Computed values

Crystal & Space group & System & Method & Remark & Result \\
\hline
Mo3CoNi2Si3 & Imm2 & (100) surface, 7.4 Å film & BEEF-vdW & - & density of states within about 0.2 eV of the Fermi level 0.851 states/eV per atom \\
Fe2GeSi & P4/mmm & (110) surface, 3.9 Å film & PBEsol+SOC & - & density of states within about 0.2 eV of the Fermi level 1.156 states/eV per atom; largest spin moment on one atom 1.492 μB; largest orbital moment on one atom, in size 0.069 μB \\
orthorhombic Zr$_{4}$N & Cmce & - & HSE06 hybrid DFT & - & density of states within about 0.2 eV of the Fermi level 0.395 states/eV per atom \\
Zn$_{4}$RhIrSi$_{2}$ & - & film, in (11$\bar{2}$0) orientation,, about 8 Å thick, with Co for the outermost Ir & HISS & - & density of states within about 0.2 eV of the Fermi level 0.213 states/eV per atom \\
Y$_{2}$MnGa$_{3}$ & #194 & (10$\bar{1}$0) surface plane, film thickness 14.3 Å & r2SCAN+rVV10 & - & density of states within about 0.2 eV of the Fermi level 0.486 states/eV per atom; spin polarisation near the Fermi level 3.13 %; largest spin moment on one atom 3.869 μB \\
tetragonal AuSrP & I4$_{1}$md & - & r2SCAN meta-GGA & - & density of states within about 0.2 eV of the Fermi level 0.193 states/eV per atom \\
Ti2CuAl4 & R3m & (11-20) surface, 5.6 Å film & HSE12 & - & density of states within about 0.2 eV of the Fermi level 0.431 states/eV per atom \\
Zr2GaN & R3m & (11-20) surface, 6.4 Å film & HSE06 hybrid DFT & - & density of states within about 0.2 eV of the Fermi level 0.541 states/eV per atom \\
Hf6MoAl & I4/mmm & (100) surface, 6.8 Å film & HSE06 hybrid DFT & - & density of states within about 0.2 eV of the Fermi level 0.740 states/eV per atom \\
monoclinic Ga$_{2}$Pt$_{4}$Ca$_{3}$ & C2/m & - & WC & doubtful & density of states within about 0.2 eV of the Fermi level 0.468 states/eV per atom \\
tetragonal Sn$_{3}$Nb$_{4}$ (101) & I4/mmm & 10.6 Å film & HSE06 hybrid DFT & - & density of states within about 0.2 eV of the Fermi level 0.537 states/eV per atom \\
rhombohedral ZnNiPd$_{2}$Sc$_{4}$ (11$\bar{2}$0) & R$\bar{3}$m & 6.9 Å film & r2SCAN meta-GGA & - & density of states within about 0.2 eV of the Fermi level 0.716 states/eV per atom \\
hexagonal Ni$_{3}$Co (11$\bar{2}$0) & P$\bar{6}$m2 & 4.9 Å film & HSEsol & doubtful: the cells may be in different spin or electronic states, so their differences needn't come from the stated change & density of states within about 0.2 eV of the Fermi level 0.297 states/eV per atom; spin polarisation near the Fermi level -14.01 %; largest spin moment on one atom 2.152 μB \\
rhombohedral CuO$_{2}$Br (11$\bar{2}$0) & R$\bar{3}$m & 4.7 Å film & HSE06 hybrid DFT & - & density of states within about 0.2 eV of the Fermi level 0.130 states/eV per atom; spin polarisation near the Fermi level 90.72 %; largest spin moment on one atom 0.950 μB \\
CoFe$_{3}$Mn & - & film, in (010) orientation,, about 8 Å thick (on the ordered crystal's own axes), with Pt for the outermost Mn & DFT (PBEsol) & - & density of states within about 0.2 eV of the Fermi level 1.236 states/eV per atom; spin polarisation near the Fermi level 3.78 %; largest spin moment on one atom 2.673 μB \\
tetragonal V$_{5}$Se$_{4}$ (101) & I4/m & 6.2 Å film & r2SCAN+SOC & - & density of states within about 0.2 eV of the Fermi level 0.615 states/eV per atom \\